First-principles data

r2SCAN gives a (110) slab of MgAgBi in F-43m, no. 216 (11.7 Å slab) a work function of 4.07 eV.

MS1 gives a (11-20) slab of Mg2Zn3S3Te2 in R3m, no. 160 (4.1 Å slab) an electron affinity of 2.67 eV.